crystal	symmetry	system	functional	remark	result
tetragonal Ta2WMn	P4/mmm, #123	-	WC	-	density of states N(E) averaged over approximately EF ± 0.2 eV 0.578 states/eV per atom; average electron speed at the Fermi level 5.065 10⁵ m/s
tetragonal Sc3Ru2Al	P4/mmm, #123	(101)-oriented surface, 6.1 Å film	r²SCAN+SOC	doubtful	density of states N(E) averaged over approximately EF ± 0.2 eV 0.763 states/eV per atom
tetragonal Cu2PSe4	I-42m, #121	(101)-oriented surface, 9.7 Å film	DFT (PBEsol)	-	density of states N(E) averaged over approximately EF ± 0.2 eV 0.712 states/eV per atom
trigonal Mg6Pd2Zn	P-3m1, #164	(11-20)-oriented surface, 6.9 Å film	HISS	-	density of states N(E) averaged over approximately EF ± 0.2 eV 0.376 states/eV per atom
hexagonal BaGa3	P6_3/mmc, #194	-	vdW-DF3-opt2	-	density of states N(E) averaged over approximately EF ± 0.2 eV 0.589 states/eV per atom
tetragonal Rh8Sn	I4/mmm, #139	-	DFT (PBEsol)	-	density of states N(E) averaged over approximately EF ± 0.2 eV 1.569 states/eV per atom
monoclinic Y5S6	C2/m, #12	(010)-oriented surface, 5.8 Å film	r2SCAN meta-GGA	doubtful: the average over energy may be far from the value at the Fermi level itself, and can even change the other way	density of states N(E) averaged over approximately EF ± 0.2 eV 0.394 states/eV per atom
cubic AgTeF6	Fm-3m, #225	-	r²SCAN+SOC	-	density of states N(E) averaged over approximately EF ± 0.2 eV 0.175 states/eV per atom